HSE06 predicts that monoclinic ordered GeSe0.5S1.5 (Pc, no. 7) has a theoretical energy band gap of 3.2 eV. crystal optics for second-harmonic generation (r2SCAN's bands, shifted to HSE06's gap) predicts that orthorhombic AlNaS2 (Pna2_1, no. 33) (wavelength: 2090) has a birefringence at 2090 nm of 0.008.